Calculated properties

According to DFT-PBEsol, fluorite-type SiO2 in Fm-3m has an energy per atom referenced to the P1 structure of 1053 meV atom⁻¹.